model SiOCH: methylated a-SiO2, 2.8 Si-CH3 nm⁻², 1.4 OH nm⁻², bis(ethylcyclopentadienyl)ruthenium adsorbed on a full inhibitor layer of methanesulfonic acid (bound by MeSO3H + OH* → CH3SO3* + H2O; 0.7 per nm²), cell footprint 1.45 nm², gas pressure set to 10 Pa by transition-state theory on rev-vdW-DF2//r2SCAN+rVV10 (remark: not checked against measurements; one patch of a glass that a learned potential made; the slab may have a lower form; with estimated vibrations) -> log10 of the equilibrium fractional coverage by the intact molecule at 250 °C, ignoring reactions -9.5